{"formula": "first transition state in the aqueous cleavage of the Si-B bond of SiH2(OH)-BH3⁻ (a cluster model of boron-doped silicon) by HF2⁻", "case": "3 further explicit waters, etchant at 1 mol/L, direct path with no adduct; at this point: H transfer", "xc": "B3LYP-D4/C-PCM", "remark": "continuum solvation is poor at so high a charge", "silicon–boron separation along the bond to the leaving group [angstrom]": 2.004, "modulus of the imaginary frequency ω_i [1/cm]": 284}
{"formula": "first transition state in the aqueous cleavage of the Si-B bond of Si(OH)3-BH3⁻ (a cluster model of boron-doped silicon) by OH⁻", "case": "3 further explicit waters, etchant at 1 mol/L, dissociative path; at this point: Si-B breaks and 2 H transfers", "xc": "B3LYP-D4/C-PCM", "remark": "continuum solvation is poor at so high a charge", "silicon–boron separation along the bond to the leaving group [angstrom]": 2.081, "modulus of the imaginary frequency ω_i [1/cm]": 1379}